Simulation summary

We ran r²SCAN with semicore states on an O atom (bonded to 1 In and 3 Zn at 1.93 to 2.16 Å) in a-InGaZnO4 cooled at a rate of 270 × 10¹² K/s (pristine structure from quench run 1) (remark: such values missed their lab check; a learned potential made the glass) and found that its oxygen-17 quadrupolar coupling C_Q is -1.07 MHz.
When an O atom (bonded to 2 In and 2 Zn; 3.31 Å from the defect) at interstitial H (charge +1; as a hydroxyl; nearest metals Zn at 2.6 Å, In at 2.6 Å, In at 2.6 Å, Zn at 3.0 Å and Ga at 3.0 Å) in amorphous In-Ga-Zn-O (In:Ga:Zn = 2:1:1) is calculated with HSE06 on r²SCAN geometries (remark: such values missed their lab check; a learned potential made the glass), the oxygen-17 quadrupolar coupling C_Q is 2.65 MHz.
When an O atom (bonded to 1 In and 3 Ga at 1.88 to 2.33 Å) in a-InGaO (In:Ga = 1:1) (pristine structure from quench run 4) is calculated with LAK on r²SCAN geometries (remark: such values missed their lab check; a learned potential made the glass; the sign means little, as η is near 1), the oxygen-17 quadrupolar coupling C_Q is -3.13 MHz.
When an O atom (bonded to 2 In and 1 Ga at 1.80 to 2.26 Å) in amorphous In-Ga-Zn-O (In:Ga:Zn = 1:2:1) (pristine structure from quench run 4) is calculated with r²SCAN (remark: such values missed their lab check; a learned potential made the glass), the oxygen-17 quadrupolar coupling C_Q is 4.66 MHz and the η (EFG) is 0.84.
When an O atom (bonded to 3 In; to 4 In without the defect; 2.85 Å from the defect) at an O vacancy (charge +2; the missing O was bonded to 2 In and 2 Zn; nearest metals Zn at 1.8 Å, In at 2.3 Å, Zn at 2.9 Å, In at 2.9 Å and Zn at 3.2 Å) in amorphous In-Ga-Zn oxide (In:Ga:Zn = 2:1:2) is calculated with r²SCAN (remark: such values missed their lab check; a learned potential made the glass; the sign means little, as η is near 1), the oxygen-17 quadrupolar coupling C_Q is -4.71 MHz and the η (EFG) is 0.92.
We ran LAK on r²SCAN geometries on an O atom (bonded to 3 In and 1 Zn at 2.04 to 2.27 Å) in amorphous In-Ga-Zn oxide (In:Ga:Zn = 3:1:2) (defect-free, quenched sample 3) (remark: such values missed their lab check; a learned potential made the glass) and found that its oxygen-17 quadrupolar coupling C_Q is 2.08 MHz.
When an O atom (bonded to 1 In, 1 Ga and 1 Zn; to 1 In, 1 Ga and 2 Zn without the defect; 2.49 Å from the defect) at interstitial H (charge +1; as a hydroxyl; nearest metals Ga at 2.4 Å, Zn at 2.5 Å, Zn at 2.6 Å, Zn at 3.1 Å and Ga at 3.2 Å) in amorphous In-Ga-Zn oxide (In:Ga:Zn = 5:1:3) is calculated with HSE06 on r²SCAN geometries (remark: such values missed their lab check; a learned potential made the glass; includes a lasting rearrangement of the glass), the oxygen-17 quadrupolar coupling C_Q is -5.10 MHz.
We ran r²SCAN on an O atom (bonded to 1 In, 1 Ga and 2 Zn at 1.79 to 2.41 Å) in amorphous In-Ga-Zn-O (In:Ga:Zn = 1:3:2) (pristine structure from quench run 5) (remark: such values missed their lab check; a learned potential made the glass) and found that its oxygen-17 quadrupolar coupling C_Q is -3.42 MHz and its η (EFG) is 0.68.